[r²SCAN+rVV10] BaPbHgO2Br2 in Cm: dE_g/dP = 4.2 meV/GPa, computed band-gap deformation potential dE_g/d ln V = -0.16 eV, computed aV (lowest direct gap) = 0.25 eV, bulk modulus = 37.6 GPa
[r²SCAN+rVV10 shifted to the HSE06 gap] Cs2K2HgBi2 in R-3m: refractive index extrapolated to infinite wavelength = 2.60, ion-clamped dielectric constant = 6.77, optical constant n at 589 nm = 3.71, static electronic birefringence = 0.771, double refraction for 589 nm light = 2.442, energy at which direct absorption first reaches 1 per micrometre = 1.60 eV
[r²SCAN+rVV10] Sn5BiSb4 in I4/mmm: computed bandgap = 0.0 eV
[r²SCAN+rVV10] La6AuS5 in C2/m: optical absorption per unit volume of a small spherical particle in water between 400 and 700 nm = 33 μm²/μm³, optical absorption per unit volume of a small spherical particle in water between 700 and 1350 nm = 7.5 μm²/μm³
[r²SCAN+rVV10] Cs2RbYBr6 in P2_1/c: nearest-neighbour bond length d(Y–Br) = 2.78 angstrom, nearest-neighbour bond length d(Rb–Br) = 3.27 angstrom, nearest-neighbour bond length d(Cs–Br) = 3.58 angstrom
[r²SCAN+rVV10] C12H30Cl3CoN6 in R-3: nearest-neighbour bond length d(N–H) = 1.03 angstrom, nearest-neighbour bond length d(H–C) = 1.09 angstrom, nearest-neighbour bond length d(N–Co) = 1.99 angstrom, nearest-neighbour bond length d(H–Cl) = 2.26 angstrom
[r2SCAN meta-GGA] Mg3Ir3Ga2B in P-62m: average Bader volume per Mg atom = 5.0 Å³, average Bader volume per Ir atom = 22.4 Å³, average Bader volume per Ga atom = 18.1 Å³, average Bader volume per B atom = 7.3 Å³
[r2SCAN meta-GGA] Pd2PtAgB in P4/mmm: average Bader volume per Pd atom = 15.8 Å³, average Bader volume per Pt atom = 18.4 Å³, average Bader volume per Ag atom = 16.4 Å³, average Bader volume per B atom = 6.0 Å³